Ga₅O₈Zn (I4̄m2), neutral Ga vacancy (VGa) (4-fold site), pure-element reservoirs, 28-atom supercell; PBEsol (remark: doubtful: it relaxed to a cell whose proportions differ from the given one's by over 8%); defect formation enthalpy ΔHf: 1.8 eV
MoV₁₁(001) surface (Immm), d_slab = 19.0 Å; LDA; work function φ: 5.1 eV
AlB₂ (P6/mmm); PBEsol+SOC; N(E) within ~0.4 eV of EF: 0.110 states/eV per atom
Ga₂S₂Te (I4₁md), Mn on the Ga site (MnGa), substituted fraction x = 1/12; PBEsol; total magnetic moment per cell: 4 μB; largest local spin magnetic moment μ_spin: 3.567 μB
Sc2ZrTaNi8Ga4 (Imm2); BEEF-vdW; N(E) within ~0.4 eV of EF: 0.626 states/eV per atom
CSn₂Y₄ (I4/mmm), neutral Sn vacancy (VSn), pure-element reservoirs, 35-atom supercell; LDA (remark: doubtful: it includes the strain energy of another functional's geometry); defect formation enthalpy ΔHf: 3.7 eV
Ge5Si11 (Cm), neutral Ge vacancy (site 4 of 5), 32-atom cell, Ge-rich; HSE06 (remark: doubtful: it includes the strain energy of another functional's geometry); defect formation enthalpy ΔHf: 3.4 eV
HfNbAu (P4/nmm), (100) surface, 3.4 Å film; HSE06; N(E) within ~0.2 eV of EF: 0.566 states/eV per atom
Ba₃Ga₄Si₂ (C2/m), Ge on the Si site (GeSi), substituted fraction x = 1/6; r²SCAN; N(E) within ~0.4 eV of EF: 0.414 states/eV per atom
CrSCl (Pmmn), sheet, 2 layers; rVV10; largest local spin magnetic moment μ_spin: 2.815 μB
CdSe₂Zn (Pmn2₁); PBEsol; cell volume per atom: 25 Å³ per atom
ZrPtSi2 (Cmcm), (001) surface, 5.9 Å film; r2SCAN+SOC (remark: doubtful: it includes the strain energy of another functional's geometry); surface energy γ: 1.6 J m⁻²
Ca₂GeS₄ (Fddd); r²SCAN; CBM effective mass: 0.61 m₀
Fe₂GaNi (P4/mmm), Pt on the Ni site (PtNi), x_Pt = 25%; PBEsol+DMFT; max. long-lived d moment (PM state): 1.950 μB; maximum equal-time d-shell moment: 2.406 μB
Sc₃Zr(110) surface (P4/mmm), d_slab = 9.0 Å; LDA (remark: doubtful: it includes the strain energy of another functional's geometry); surface energy γ: 1.4 J m⁻²
SSeTlY(112̄0) surface (P6₃mc), d_slab = 4.0 Å; r²SCAN; CBM depth below vacuum: 2.7 eV
InGaSb2 (Pmc21), (110) surface, 7.7 Å film; LDA (remark: doubtful: it includes the strain energy of another functional's geometry); surface energy γ: 0.5 J m⁻²
CdAs2 (I4122), V substituting for Cd, 1 in 16; r²SCAN; calculated widest band gap in the vicinity of the Fermi level: 0.349 eV; calculated energy gap between occupied and unoccupied states: 0.049 eV [lab value: undoped CdAs2 (tetragonal, I4122): band gap = 1.0 eV]
In₆S₃Se₂Te (Cm), two-dimensional structure, 1L; PET-OMAD-S+D3(BJ) (machine-learned potential); ΔHf: -0.4 eV per atom
BFe₆Si₂ (P31m), neutral Si-on-Fe antisite defect (SiFe) (14-fold site), pure-element reservoirs, 27-atom supercell; r²SCAN; defect formation enthalpy ΔHf: 1.3 eV
Al₂O₉Sr₃Ta (P3̄m1), Si on the Al site (SiAl), substituted fraction x = 1/6; r²SCAN; N(E) within ~0.4 eV of EF: 0.304 states/eV per atom
B1 AgCl(001) surface, d_slab = 8.2 Å; r²SCAN; surface energy γ: 0.2 J m⁻²
Ac₂S₂Te (P3̄m1); HSE06; cell volume per atom: 33 Å³ per atom
NiPd₂Sc₄Zn(112̄0) surface (R3̄m), d_slab = 6.9 Å; r²SCAN; average distance from each atom to its closest neighbor: 2.678 Å; film thickness (nucleus to nucleus): 4.726 Å; closest atom–atom distance: 2.564 Å
Ca₄CuIr (C2/c); r²SCAN; length of lattice vector a: 9.239 Å; cell length b: 13.49 Å; lattice constant c: 6.406 Å
MgZn6Te7 (R3m), neutral Te interstitial, 42-atom cell, from the pure elements; vdW-DF-cx (remark: doubtful: it includes the strain energy of another functional's geometry); defect formation enthalpy ΔHf: 1.9 eV
Al₂Ti (C2/m), Pb on the Ti site (PbTi), substituted fraction x = 1/18; HSE06; N(E) within ~0.4 eV of EF: 0.356 states/eV per atom
AsPtY (P6₃/mmc), neutral interstitial As (Asᵢ), 36-site supercell; r²SCAN; N(E) within ~0.4 eV of EF: 0.241 states/eV per atom
N₃Ti₄ (I4/mmm); PET-MAD-S 1.6 (machine-learned potential); cell volume per atom: 11 Å³ per atom
Al₆As₇Ga (R3), neutral Al vacancy (VAl) (site 2 of 2), 56-site supercell; PBEsol (remark: doubtful); total magnetic moment per cell: 0.310 μB; largest local spin magnetic moment μ_spin: 0.067 μB
CdNa₂STe (P3m1), Al on the Cd site (AlCd), substituted fraction x = 1/9; PBEsol+D3(BJ) (remark: doubtful: it includes the strain energy of another functional's geometry); substitution energy: 0.7 eV
CuIn₂PdSn₄ (P2/m); PBEsol; N(E) within ~0.4 eV of EF: 0.446 states/eV per atom